When La₂BiSb [P4/mmm] is calculated with HSE06, the ΔHf is -1.41 eV/atom. When Ga₃AlP₂Sb₂ [Cmm2] is calculated with PBEsol (remark: without LO-TO splitting), the highest-frequency Γ mode without LO–TO splitting is 388 cm-1. When TiNbN₂ [Pmm2] is calculated with TM, the V/N is 10.3 Å^3/atom. When Sr₄Au [P2/m] is calculated with MS-B86bl, the V/N is 50.5 Å^3/atom. We ran PBEsol on La₆Tl₃In [Pmm2] and found that its V/N is 31.1 Å^3/atom. We ran MS-B86bl on InSnAs [F-43m] and found that its ΔHf is 0.21 eV/atom. We ran SOGGA on LaSi₃ [Pmmn] and found that its ΔHf is -0.45 eV/atom. We ran HSE06 on Mg₃PtAu₂ [P4/mmm] and found that its ΔHf is -0.71 eV/atom. When ZrIrSb [F-43m] (-3.6% biaxial strain in the (001) plane) is calculated with PBEsol, the strain energy per atom is 48.09 meV atom⁻¹ and the average in-plane stress (tensile positive) is -10.43 GPa. When ZrTiNbN₃ [P3m1] is calculated with revTPSS (remark: doubtful: it includes the strain energy of another functional's geometry), the ΔHf is -1.51 eV/atom. We ran HSE06 on MgBe2N2 [P-3m1] and found that its theoretical E_gap is 5.43 eV. We ran r2SCAN on NbTiSi [I4/mmm] and found that its V/N is 15.7 Å^3/atom. We ran PET-OMAD-S (machine-learned potential) on AlB2-type hafnium diboride [P6/mmm] (-1% uniaxial strain along [1-100]) (remark: without LO-TO splitting) and found that its highest-frequency Γ mode without LO–TO splitting is 790 cm-1. When SnTaNbO6 [Cm] (+1% biaxial strain in the (001) plane) is calculated with HSE06, the out-of-plane strain ε⊥ for the (001) orientation is -1.644 %. We ran HSE06 on ZrNiSi₂ [P4mm] and found that its V/N is 15.0 Å^3/atom. When Ca3SnGe2Te6 [P1] is calculated with PBEsol (remark: doubtful), the mean electronic dielectric constant ε∞ is 18.58 and the direction-averaged n(0) is 4.311.